| crystal | symmetry | case | method | remark | result |
|---|---|---|---|---|---|
| baddeleyite (ZrO$_{2}$) | - | gold at the zirconium position, net spin 1 μB at charge +2 and 0 μB at charge +1, in a metastable form at charge +1 | HSE | the host itself traps this carrier about as well | transition level above valence band (+2/+1) 0.37 eV; transition level below conduction band (+2/+1) 4.92 eV |
| (2×1)-reconstructed Ge(100) surface with each dimer atom capped by a single H | - | etch step (*Ge)2(*GeH)GeCl + H2O(g) → (*Ge)2GeCl(OH) + *GeH2 (H2O breaking the Ge-Ge dimer bond), 1.28 nm² cell | r²SCAN+rVV10 | this method missed its lab check on barriers | activation barrier (from the adsorbed state) 1.27 eV; transition-state energy (relative to the separated reactants) 0.94 eV; reverse barrier 1.03 eV |
| gas-phase dissociation Pt(OH)(acac)⁻ → Pt(acac) + OH⁻ | - | acac: acetylacetonato | ωB97M-V//ωB97X-D3(BJ) | not checked against measurements | dissociation energy at 0 K 3.45 eV |
| bixbyite-phase Y$_{2}$O$_{3}$(111) after hydroxylation, with 3.1 OH/nm² in bridging positions | - | surface Y atom (bonded to 6 O, and to Cl of the adsorbate; 1.4 Å below the adsorbate-free surface's top heavy atom) beside the adsorbed product of the step O-H* + TiCl4 → O-TiCl3* + HCl, coverage 0.52 per nm² | r²SCAN ΔSCF on r²SCAN+rVV10 geometries | its lab check passed, but had no case like this; the product may have lower forms; less sure for a transition metal in a compound | core-level Y 3d5/2 binding-energy shift (relative to the substrate's own line) 0.65 eV; initial-state part of the Y 3d5/2 shift (relative to the substrate's own line) 0.68 eV; final-state (screening) part of the Y 3d5/2 shift (relative to the substrate's own line) -0.03 eV |
| wurtzite BeO | - | missing oxygen atom, net spin 1 μB at charge -3 and 0 μB at charge -4, in a metastable form at charge -3 | HSE | one charge is never the lowest (negative U); the same atoms are lower as another defect; an unsure charge correction; such energies were too low in their lab check | vertical photoionization energy (electron release from charge -4) 2.80 eV; vertical emission energy if radiative (hole capture at charge -4) 6.76 eV |
| zirconium silicide ZrSi$_{2}$ | Cmcm, #63 | interstitial sulfur atom, another low site, S takes a site of Si and pushes that atom out, S next to 3 Si and 4 Zr, host Si displaced off the lattice sites, 0.42 Å from the nearest ideal Si site | r²SCAN | - | shortest S-Si distance 2.39 Å; shortest S-Zr distance 2.65 Å |
| amorphous Al2O3 on amorphous InGaZn4O7 | - | In atom (bonded to 5 O at 2.06 to 2.19 Å; 2.3 Å from the defect's centre; 2.1 Å into the amorphous InGaZn4O7 from the interface) at an O vacancy (charge 0; 1.4 Å into the amorphous InGaZn4O7 from the interface) in a stack | HSE06 ΔSCF | atoms' shifts narrowly missed their lab check; one small model of the interface | core-level In 3d binding-energy shift (relative to the same atom without the defect) 0.09 eV |
| diamond (C) | - | defect pair of interstitial carbon and interstitial carbon, charge -1, C1 symmetry, local vibrational mode: the highest of 9 found about its light atoms, mainly a stretch of C-C | r²SCAN | - | harmonic wavenumber 1994 cm-1; harmonic wavenumber (¹³C in place of ¹²C at both of the defect's C) 1963 cm-1; harmonic wavenumber (¹³C in place of ¹²C at a C 1.28 Å from the defect's C) 1960 cm-1 |